formula & space group & method & volume [Å³ per atom] \\
\hline
monoclinic Sc2Au2Zn3 & No. 12 & DFT (r2SCAN) & 17.5 \\
kappa-Zr9Mo4Co & - & DFT (r2SCAN) & 20.1 \\
hexagonal CuNiO2 & No. 194 & r²SCAN+U & 10.6 \\
orthorhombic AgPtAuO4 & No. 74 & DFT (r2SCAN) & 13.6 \\
orthorhombic Pd2VTe6 & No. 58 & r²SCAN+rVV10 & 25.0 \\
cubic Fe2MnGe & No. 216 & DFT (r2SCAN) & 12.6 \\
VIrAl2 & P4/mmm & DFT (r2SCAN) & 14.2 \\
MgPd6Au8 & R-3 & DFT (r2SCAN) & 16.7 \\
AgZnPdF6 & C2/c & DFT (r2SCAN) & 14.1 \\
TiNb2C2 & C2/c & DFT (r2SCAN) & 12.9 \\
monoclinic Na2PbCeBr8 & No. 10 & r²SCAN+rVV10 & 33.2 \\
trigonal Mg6Pd2Zn & No. 164 & DFT (r2SCAN) & 17.8 \\
monoclinic Yb2HgO4 & No. 12 & DFT (r2SCAN) & 14.2 \\
tetragonal BaHgSbF & No. 129 & r²SCAN+rVV10 & 25.3 \\
Ir2NbGa & P4/mmm & DFT (r2SCAN) & 14.8 \\
triclinic Rb2NpCl8 & No. 2 & r²SCAN+rVV10 & 31.2 \\
monoclinic Fr2NaVF6 & No. 12 & r²SCAN+U & 18.0 \\
tetragonal MnPd2Ag & No. 123 & DFT (r2SCAN) & 15.4 \\
cubic GaSi64 & No. 215 & DFT (r2SCAN) & 20.0 \\
cubic Ba3Zn4Al4 & No. 217 & DFT (r2SCAN) & 25.2 \\
orthorhombic CaGd2O4 & No. 63 & DFT (r2SCAN) & 14.7 \\
FeRh2Ir & Cmmm & DFT (r2SCAN) & 13.6 \\
orthorhombic Ca4AgAu3 & No. 25 & DFT (r2SCAN) & 25.5 \\
orthorhombic SnAs2 & No. 55 & r²SCAN+rVV10 & 27.1 \\
monoclinic Ba3Sr4Ca4 & No. 12 & DFT (r2SCAN) & 52.6 \\
orthorhombic LuO(IO3) & No. 29 & r²SCAN+rVV10 & 13.4 \\
V2RhPt5 & Amm2 & DFT (r2SCAN) & 14.5 \\
orthorhombic CaLa2Zn2 & No. 63 & DFT (r2SCAN) & 28.1 \\
tetragonal BaAu2GaGe & No. 129 & DFT (r2SCAN) & 22.7 \\
monoclinic FeNiRh2Pt & No. 11 & DFT (r2SCAN) & 13.3 \\
rhombohedral Y2Mn3Al & No. 166 & DFT (r2SCAN) & 20.3 \\
LiAmW2O8 & P2/c & DFT (r2SCAN) & 12.8 \\